Simulation summary

Q: What does r2SCAN meta-GGA give for heavily P-doped In2O3 (Ia-3) with 3.12% substitution on the In sublattice (9.5×10²⁰ cm⁻³) (ordered neutral dopant array, site with 6 oxygen neighbours, undoped r2SCAN cell, site symmetry 2) (remark: not checked against measurements)?
A: The linear lattice strain per unit dopant concentration is 1.86 Å3 and the computed E_g(strained) − E_g(unstrained) for the dopant-induced lattice strain alone is -0.030 eV.